Calculated properties

r²SCAN run on UCuSn (P63/mmc) finished: U 6d projected DOS at the Fermi level (states/eV per U atom) = 0.31, U 5f projected DOS at the Fermi level (states/eV per U atom) = 0.52, Cu 3d projected DOS at the Fermi level (states/eV per Cu atom) = 0.045, Sn 5s projected DOS at the Fermi level (states/eV per Sn atom) = 0.005, Sn 5p projected DOS at the Fermi level (states/eV per Sn atom) = 0.12
r²SCAN run on Sc2Mg (C2/m) finished: Sc 3d projected DOS at the Fermi level (states/eV per Sc atom) = 0.88
r²SCAN run on Co4Sb3As (Pmm2) finished: Co 3d projected DOS at the Fermi level (states/eV per Co atom) = 0.67, Sb 5s projected DOS at the Fermi level (states/eV per Sb atom) = 0.023, Sb 5p projected DOS at the Fermi level (states/eV per Sb atom) = 0.23, As 4s projected DOS at the Fermi level (states/eV per As atom) = 0.023, As 4p projected DOS at the Fermi level (states/eV per As atom) = 0.25
r2SCAN+rVV10 run on La2SnSb4 (P-4m2) finished: La 5d projected DOS at the Fermi level (states/eV per La atom) = 0.28, La 4f projected DOS at the Fermi level (states/eV per La atom) = 0.072, Sn 5s projected DOS at the Fermi level (states/eV per Sn atom) = 0.19, Sn 5p projected DOS at the Fermi level (states/eV per Sn atom) = 0.14, Sb 5s projected DOS at the Fermi level (states/eV per Sb atom) = 0.029, Sb 5p projected DOS at the Fermi level (states/eV per Sb atom) = 0.23
r²SCAN run on AgGa3Cr8Se16 (P-4m2) finished: Ag 4d projected DOS at the Fermi level (states/eV per Ag atom) = 0.017, Ga 4s projected DOS at the Fermi level (states/eV per Ga atom) = 0.13, Ga 4p projected DOS at the Fermi level (states/eV per Ga atom) = 0.12, Cr 3d projected DOS at the Fermi level (states/eV per Cr atom) = 0.42, Se 4p projected DOS at the Fermi level (states/eV per Se atom) = 0.095
r²SCAN run on Ti6ZnAs2 (P-62m) finished: Ti 3d projected DOS at the Fermi level (states/eV per Ti atom) = 0.98, Zn 3d projected DOS at the Fermi level (states/eV per Zn atom) = 0.063, As 4s projected DOS at the Fermi level (states/eV per As atom) = 0.007, As 4p projected DOS at the Fermi level (states/eV per As atom) = 0.064
r²SCAN run on BaCuAl (Pnma) finished: Ba 5d projected DOS at the Fermi level (states/eV per Ba atom) = 0.50, Cu 3d projected DOS at the Fermi level (states/eV per Cu atom) = 0.072, Al 3p projected DOS at the Fermi level (states/eV per Al atom) = 0.49
r2SCAN+rVV10 run on Rb2Cu2CrTe4 (C2/m) finished: Cu 3d projected DOS at the Fermi level (states/eV per Cu atom) = 0.26, Cr 3d projected DOS at the Fermi level (states/eV per Cr atom) = 0.073, Te 5s projected DOS at the Fermi level (states/eV per Te atom) = 0.004, Te 5p projected DOS at the Fermi level (states/eV per Te atom) = 0.44
r²SCAN run on Fe2Pd5Au2 (C2/m) finished: Fe 3d projected DOS at the Fermi level (states/eV per Fe atom) = 0.97, Pd 4d projected DOS at the Fermi level (states/eV per Pd atom) = 0.35, Au 5d projected DOS at the Fermi level (states/eV per Au atom) = 0.13
r²SCAN run on YRh5Si2 (Immm) finished: Y 4d projected DOS at the Fermi level (states/eV per Y atom) = 0.32, Rh 4d projected DOS at the Fermi level (states/eV per Rh atom) = 0.65, Si 3p projected DOS at the Fermi level (states/eV per Si atom) = 0.20
r²SCAN run on ScPt5Al (P4/mmm) finished: Sc 3d projected DOS at the Fermi level (states/eV per Sc atom) = 0.36, Pt 5d projected DOS at the Fermi level (states/eV per Pt atom) = 0.55, Al 3p projected DOS at the Fermi level (states/eV per Al atom) = 0.27
r2SCAN+rVV10 run on SrCe3S6 (P21/m) finished: Sr 4d projected DOS at the Fermi level (states/eV per Sr atom) = 0.007, Ce 5d projected DOS at the Fermi level (states/eV per Ce atom) = 0.018, Ce 4f projected DOS at the Fermi level (states/eV per Ce atom) = 3.50, S 3p projected DOS at the Fermi level (states/eV per S atom) = 0.020
r²SCAN run on Sr2Pd6SiSb (C2/m) finished: Sr 4d projected DOS at the Fermi level (states/eV per Sr atom) = 0.20, Pd 4d projected DOS at the Fermi level (states/eV per Pd atom) = 0.27, Si 3p projected DOS at the Fermi level (states/eV per Si atom) = 0.59, Sb 5s projected DOS at the Fermi level (states/eV per Sb atom) = 0.029, Sb 5p projected DOS at the Fermi level (states/eV per Sb atom) = 0.74
r²SCAN run on Sr2Au6ZnAl (C2/m) finished: Sr 4d projected DOS at the Fermi level (states/eV per Sr atom) = 0.44, Au 5d projected DOS at the Fermi level (states/eV per Au atom) = 0.079, Zn 3d projected DOS at the Fermi level (states/eV per Zn atom) = 0.007, Al 3p projected DOS at the Fermi level (states/eV per Al atom) = 0.56
r²SCAN run on Ta2CoRh5 (Pbam) finished: Ta 5d projected DOS at the Fermi level (states/eV per Ta atom) = 0.21, Co 3d projected DOS at the Fermi level (states/eV per Co atom) = 0.67, Rh 4d projected DOS at the Fermi level (states/eV per Rh atom) = 0.47
r²SCAN run on Nb9Mn4Ge (I4/mcm) finished: Nb 4d projected DOS at the Fermi level (states/eV per Nb atom) = 0.72, Mn 3d projected DOS at the Fermi level (states/eV per Mn atom) = 0.54, Ge 4s projected DOS at the Fermi level (states/eV per Ge atom) = 0.012, Ge 4p projected DOS at the Fermi level (states/eV per Ge atom) = 0.091
r²SCAN run on Sr4Au3In (Pmm2) finished: Sr 4d projected DOS at the Fermi level (states/eV per Sr atom) = 0.62, Au 5d projected DOS at the Fermi level (states/eV per Au atom) = 0.038, In 5s projected DOS at the Fermi level (states/eV per In atom) = 0.023, In 5p projected DOS at the Fermi level (states/eV per In atom) = 1.01
r²SCAN run on Na3Y2MnSe6 (C2/m) finished: Y 4d projected DOS at the Fermi level (states/eV per Y atom) = 0.039, Mn 3d projected DOS at the Fermi level (states/eV per Mn atom) = 0.42, Se 4p projected DOS at the Fermi level (states/eV per Se atom) = 0.22
r²SCAN run on Sc4RuCu2In (R-3m) finished: Sc 3d projected DOS at the Fermi level (states/eV per Sc atom) = 0.69, Ru 4d projected DOS at the Fermi level (states/eV per Ru atom) = 0.25, Cu 3d projected DOS at the Fermi level (states/eV per Cu atom) = 0.12, In 5s projected DOS at the Fermi level (states/eV per In atom) = 0.024, In 5p projected DOS at the Fermi level (states/eV per In atom) = 0.24
r²SCAN run on Y2RuAuC (P4/mmm) finished: Y 4d projected DOS at the Fermi level (states/eV per Y atom) = 0.47, Ru 4d projected DOS at the Fermi level (states/eV per Ru atom) = 0.59, Au 5d projected DOS at the Fermi level (states/eV per Au atom) = 0.097, C 2p projected DOS at the Fermi level (states/eV per C atom) = 0.18
r²SCAN run on LaRhPdIn (P-6m2) finished: La 5d projected DOS at the Fermi level (states/eV per La atom) = 0.71, La 4f projected DOS at the Fermi level (states/eV per La atom) = 0.056, Rh 4d projected DOS at the Fermi level (states/eV per Rh atom) = 0.38, Pd 4d projected DOS at the Fermi level (states/eV per Pd atom) = 0.16, In 5s projected DOS at the Fermi level (states/eV per In atom) = 0.045, In 5p projected DOS at the Fermi level (states/eV per In atom) = 0.47
r²SCAN run on Fe6Zn2CN (C2/m) finished: Fe 3d projected DOS at the Fermi level (states/eV per Fe atom) = 0.74, Zn 3d projected DOS at the Fermi level (states/eV per Zn atom) = 0.011, C 2p projected DOS at the Fermi level (states/eV per C atom) = 0.067, N 2p projected DOS at the Fermi level (states/eV per N atom) = 0.078
r²SCAN run on Mg4NiRh3 (R-3m) finished: Ni 3d projected DOS at the Fermi level (states/eV per Ni atom) = 0.62, Rh 4d projected DOS at the Fermi level (states/eV per Rh atom) = 0.60
r²SCAN run on MoZn5Al8 (I-4m2) finished: Mo 4d projected DOS at the Fermi level (states/eV per Mo atom) = 0.83, Zn 3d projected DOS at the Fermi level (states/eV per Zn atom) = 0.010, Al 3p projected DOS at the Fermi level (states/eV per Al atom) = 0.21